Computed values

According to a mean-field microkinetic model on optB88-vdW//rev-vdW-DF2 (worse than guessing on published processes), thermal ALD of Ru on Ru(0001) from Ru(C2H5)Cp(CO)2, then N2H4 (doses: 10 Pa for 2 s then 100 Pa for 10 s, with 5 s purges) (remark: this model missed its lab check; the model has no sink for the precursor's carbon, so any that stays limits growth; self-limited growth) has a net Ru deposition per ALD cycle at 400 °C of 3.1 atoms/nm².